Computed values

| Crystal | Space group | System | Method | Remark | Result |
|---|---|---|---|---|---|
| Hf(NMe2)4 adsorbed on GaN(10-10), with one F on each top Ga and one H on each top N | - | non-dissociative adsorption, θ = 1.01 nm⁻² | r2SCAN+rVV10 | at best metastable, as a reacted form is lower in r2SCAN+rVV10 | deformation energy of the surface 1.84 eV; deformation energy of the adsorbate 1.84 eV; interaction energy of the deformed adsorbate and surface -5.36 eV; nonlocal dispersion term of the adsorption energy -1.04 eV |
| amorphous In-Ga-Zn oxide (In:Ga:Zn = 3:1:2) | - | H that isn't a hydroxyl's at an O vacancy holding one H (charge 0; with one electron trapped on metals) | DFT (r2SCAN) | not checked against measurements; a learned potential made the glass; such forms are almost never the stable ones; most sites may ionize in a larger cell | isotropic ¹H hyperfine coupling (mean over 7 sites) 86 MHz; isotropic ¹H hyperfine coupling (lowest of 7 sites) 31 MHz; isotropic ¹H hyperfine coupling (highest of 7 sites) 125 MHz; scatter (1σ) of the isotropic ¹H hyperfine coupling (over 7 sites) 34 MHz |
| diffusion of the pair of substitutional As and a vacancy on Si sites along the (211) twin boundary in C11b MoSi2 | - | - | DFT-PBEsol | not checked against measurements | migration barrier (along [1-20]) 1.47 eV; migration barrier (along [21-5]) 1.47 eV; migration barrier in the easiest direction minus the bulk's 0.56 eV |
| H abstraction from adsorbed SiH₂OC(CF₃)(CHC(CF₃)(O)), giving SiHOC(CF₃)(CHC(CF₃)(O))* + H*, on Rh(100) | - | - | RPBE//rev-vdW-DF2 | the saddle is mainly another motion than the bond's breaking; further bonds break past the saddle | activation barrier from the adsorbed reactant 0.03 eV |
| cubic niobium(IV) carbide | Fm3̄m | manganese diffusion by exchange with a vacancy, Nb-site substitutional–vacancy pair, vacancy also on the Nb site | PBEsol on r2SCAN geometries | - | magnetic moment of Mn (at the transition state) 1.55 μB |
| Si(100)-(2×1), with one H on each dimer atom | - | reaction Si-H* + Mn(EtCp)2 → Si-Mn(EtCp)* + EtCpH (ligand exchange on a hydrogen-ended surface), 1.18 nm² cell | rev-vdW-DF2//r2SCAN+rVV10 | not checked against measurements; a higher saddle may lie on the way; a spin crossing wasn't calculated; its electronic state is in doubt; the path was followed in a higher electronic state; the saddle covers only a later part of the step | activation barrier (from the adsorbed state) 1.02 eV; overall barrier (largest rise from any state to a later one, desorption included) 1.84 eV |
| α-quartz GeO2 | P3121 | F on O's site next to a vacancy of Ge, charge 0, spin 1/2, about C1 symmetry | r2SCAN on HSE06 geometries | - | net spin on all the F atoms 0.00 electrons; net spin on all the Ge atoms -0.01 electrons; net spin on all the O atoms 1.01 electrons |
| monoclinic gallia | - | vacant oxygen site next to substitutional calcium on the gallium site, charge +2, spin 1/2, on the Ga site with 4 O at a mean 1.84 Å and the O site with 3 Ga at a mean 1.91 Å, about C1 symmetry, nucleus: Ga with 6 O at 1.92 to 2.08 Å, 2.06 Å from the atom with the most spin | PBEsol on HSE06 geometries | - | net spin on the atom (in its Voronoi cell) -0.005 electrons |